First-principles data

## aqueous-phase oxidation of Si(GeH<sub>3</sub>)(OH)<sub>2</sub>-GeH<sub>3</sub> (a model cluster for SiGe) with H<sub>2</sub>SO<sub>5</sub> at the Si-Ge bond, 3 extra explicit H2O, preassociated etchant at 1 mol/L, multistep oxidation
ωB97M-V/SMD//B3LYP-D4 results
remark: this method missed its lab check
electronic energy of the reactant complex relative to the separated reactants: -49.2 kJ/mol
electronic energy of the first transition state relative to the separated reactants (Si-O forms and H transfer): 5.0 kJ/mol
electronic energy of the intermediate relative to the separated reactants (adduct): -10.6 kJ/mol
electronic energy of the second transition state relative to the separated reactants (Ge-O forms, Si-Ge breaks, O-O breaks and 2 H transfers): 30.0 kJ/mol
electronic energy of the product complex relative to the separated reactants: -537.3 kJ/mol

## H<sub>2</sub>PO<sub>4</sub>⁻-induced Si–O bond breaking in the oxidized-SiGe model compound Si(OH)<sub>3</sub>-OGe(OH)<sub>3</sub> in water, 3 additional explicit water molecules, 1 M etchant, associative mechanism
ωB97M-V/SMD//B3LYP-D4 results
remark: this method missed its lab check
electronic energy of the reactant complex relative to the separated reactants: -80.3 kJ/mol
electronic energy of the first transition state relative to the separated reactants (Si-O forms): -54.6 kJ/mol
electronic energy of the intermediate relative to the separated reactants (adduct): -65.8 kJ/mol
electronic energy of the second transition state relative to the separated reactants (Si-O breaks and 2 H transfers): -21.7 kJ/mol
electronic energy of the product complex relative to the separated reactants: -69.3 kJ/mol

## F⁻-induced Ge-H bond rupture in the GeH<sub>2</sub>(SiH<sub>3</sub>)-H cluster of SiGe, with NH<sub>4</sub>⁺, in water, 3 additional explicit water molecules, 1 M preassociated etchant, direct pathway without adduct formation
ωB97M-V/SMD//B3LYP-D4 results
remark: this method missed its lab check
electronic energy of the reactant complex relative to the separated reactants: -22.6 kJ/mol
electronic energy of the transition state relative to the separated reactants (Ge-F forms, Ge-H breaks and H transfer): 106.6 kJ/mol
electronic energy of the product complex relative to the separated reactants: 11.1 kJ/mol

## the aqueous cleavage of the Si-Si bond of SiF2-Si on an edge of a ten-atom cage cut from silicon and capped with H, as on a (100) face (a cluster model of silicon) by HF2⁻ with NH4⁺, 3 further explicit waters, etchant at 1 mol/L, its parts already together, associative path
ωB97M-V/SMD//B3LYP-D4 results
remark: this method missed its lab check
electronic energy of the reactant complex relative to the separated reactants: -43.1 kJ/mol
electronic energy of the first transition state relative to the separated reactants (Si-F forms): -42.9 kJ/mol
electronic energy of the first intermediate relative to the separated reactants (adduct): -61.3 kJ/mol
electronic energy of the second intermediate relative to the separated reactants (with the bond broken and a new group on the center): -24.3 kJ/mol
electronic energy of the third transition state relative to the separated reactants (Si-O forms and H transfer): -4.8 kJ/mol
electronic energy of the product complex relative to the separated reactants: -179.3 kJ/mol

## the aqueous cleavage of the Si-O bond of Si(OH)3-OSi(OH)2F (a cluster model of SiO2) by F⁻, 3 further explicit waters, etchant at 1 mol/L, associative path
ωB97M-V/SMD//B3LYP-D4 results
remark: this method missed its lab check
electronic energy of the reactant complex relative to the separated reactants: -95.5 kJ/mol
electronic energy of the first transition state relative to the separated reactants (Si-F forms): -58.3 kJ/mol
electronic energy of the intermediate relative to the separated reactants (adduct): -92.3 kJ/mol
electronic energy of the second transition state relative to the separated reactants (Si-O breaks): -47.8 kJ/mol
electronic energy of the product complex relative to the separated reactants: -70.0 kJ/mol

## the aqueous cleavage of the Si-O bond of Si(OH)F2-OSi(OH)3 (a cluster model of SiO2) by HF with HCl, 3 further explicit waters, etchant at 1 mol/L, its parts already together, associative path
ωB97M-V/SMD//B3LYP-D4 results
remark: this method missed its lab check
electronic energy of the reactant complex relative to the separated reactants: -56.7 kJ/mol
electronic energy of the first transition state relative to the separated reactants (Si-F forms): -37.5 kJ/mol
electronic energy of the first intermediate relative to the separated reactants (adduct): -67.4 kJ/mol
electronic energy of the second transition state relative to the separated reactants (H transfer): -53.5 kJ/mol
electronic energy of the second intermediate relative to the separated reactants (adduct): -54.6 kJ/mol
electronic energy of the third transition state relative to the separated reactants (Si-O breaks): -51.8 kJ/mol